Formula & Symmetry & Case & Method & Result \\
\hline
Co$_4$GeSi$_3$ & R3 & [0001] axis strained uniaxially by +0.5% & MACE-MPA-0 (machine-learned potential) & ΔE vs. the undeformed cell 0.267 meV atom⁻¹; axial stress under uniaxial loading (tensile positive) 1.534 GPa \\
L12 Fe3Ga & Pm-3m & - & GGA-PBE & mean density of states in a window of roughly ±0.2 eV centred on E$_F$ 0.462 states/eV per atom; mean carrier speed at the Fermi energy 2.821 10⁵ m/s; DOS spin polarization near E$_F$ -39.22 %; polycrystalline shear modulus in the Voigt-Reuss-Hill approximation 59.31 GPa; E$_{VRH}$ 159.5 GPa; single-crystal elastic constant C11 196.9 GPa \\